Computed values

Q: What does DFT (r2SCAN) give for GeTe2 (I-42d)?
A: The crystal density is 5.04 g/cm3, the energy above the lowest-energy combination of other phases is 8 meV per atom and the cohesive energy is 2.84 eV/atom.

Task: estimate the a photodiode's simulation (drift-diffusion, with HSE06's gap and AMSET on r2SCAN's bands) result for ordered Cd0.25Zn0.75Se0.5S0.5 (P-4m2) (wavelength: 405, thickness: 500, diameter: 20, bias: 1.2, gap: HSE06, bands: semilocal).
Answer: quantum efficiency under 405 nm illumination 97 % and saturation photocurrent per unit area 7172.7 A/cm²

Task: estimate the hybrid DFT (HSE06) result for BaSrAlTaO6 (F-43m).
Answer: calculated lowest direct bandgap 5.25 eV, calculated fundamental gap including spin–orbit effects 5.15 eV, crystal density 7.20 g/cm3 and energy above the lowest-energy combination of other phases 19 meV per atom

Task: estimate the hybrid DFT (HSE06) result for ordered K1.5Na0.5MgSiO4 (Pca21).
Answer: calculated lowest direct bandgap 5.59 eV

Task: estimate the DFT (r2SCAN) result for In3Se2S2 (C2/m).
Answer: phonon-limited resistivity at 300 K along the most conductive direction (r2SCAN, with any spin-orbit correction) 59.05 μΩ cm

Task: estimate the Boltzmann equation in PET-MAD, on a structure that the potential relaxed and DFT didn't result for ZrRhBi (P63mc) (temperature: 300).
Answer: mean lattice thermal conductivity κ_L at 300 K (BTE, machine learning potential) 4.38 W/(m K), phonon thermal conductivity in the direction of highest conductivity at 300 K from Boltzmann transport calculations with an ML potential 4.83 W/(m K), lattice thermal conductivity along the least conductive direction at 300 K (BTE, machine-learned potential) 3.48 W/(m K), ratio of κ_L along the most conductive direction to that along the least conductive at 300 K (Boltzmann transport, ML interatomic potential) 1.39, isotropic average of κ_l at 300 K in the absence of isotopic disorder (MLFF-based Boltzmann transport calculation) 4.40 W/(m K) and mean relative phonon linewidth at 300 K (BTE, machine-learning potential) 1.00 %

Task: estimate the PET-MAD, anharmonic (SCPH), on a structure that the potential relaxed and DFT didn't result for RbZn2Sb2 (I4/mmm) (temperature: 300).
Answer: static ω_min in the supercell (SCPH, ML potential, T = 300 K) 16 cm^-1, SCPH static frequency of the lowest cell-doubling phonon at 300 K with an MLIP 25 cm^-1, σ^A (300 K, SCPH, MLIP, incl. zero-point motion) 0.33, vibrational free energy at 300 K from SCPH with a machine-learned potential -66.4 meV per atom, dynamical stabilization temperature (SCPH, machine-learned potential) 0.0 K and degree of anharmonicity σ at 300 K from SCPH with a machine-learning interatomic potential, neglecting zero-point vibrations 0.33

Task: estimate the DFT (r2SCAN) result for Au2Cr3Hf4Si3O24 (P1).
Answer: crystal density 5.15 g/cm3 and cohesive energy 6.01 eV/atom